[DFT (PBE)] Mg3Zn2O5 in C2/m: minimum optical phonon frequency ω_min at the Γ point (imaginary modes negative) = 132.6 cm-1
[PBE+D4] tetragonal InP in I-4m2, No. 119, carbon on the phosphorus site, biaxial ε_∥ = -1.5% on (001), doping level 1/16: calculated widest DOS gap near the Fermi level E_F = 0.427 eV, calculated HOMO-LUMO gap = 0.000 eV; vs lab value: undoped InP (zincblende, F-43m): band gap = 1.42 eV (direct)
[DFT (PBE)] cubic CoPd(001) in Fd-3m, No. 227, thickness t = 3.8 Å: density of electronic states g(E) within roughly 0.2 eV on either side of the Fermi level = 1.105 states/eV per atom, spin polarization ratio near the Fermi energy = -65.70 %, maximum local spin moment = 2.074 Bohr magnetons
[DFT (PBE)] NaSrPbLaTi4O12 in P-42m: E_form = -2.89 eV/atom
[DFT (PBEsol)] rock-salt TiC in Fm-3m, (001) surface, 17.2 Å film: density of electronic states g(E) within roughly 0.2 eV on either side of the Fermi level = 0.127 states/eV per atom
[DFT (PBEsol)] monoclinic TiTaAl6(010) in C2/m, No. 12, thickness t = 3.8 Å: E_vac − E_F = 4.30 eV
[DFT (PBE)] tetragonal HfCd(110) in P4/nmm, No. 129, thickness t = 4.3 Å: density of electronic states g(E) within roughly 0.2 eV on either side of the Fermi level = 0.942 states/eV per atom
[DFT (PBE)] rhombohedral Li2TaNbO6 in R3, No. 146: a-axis length = 5.189 Å, unit-cell parameter c = 13.96 Å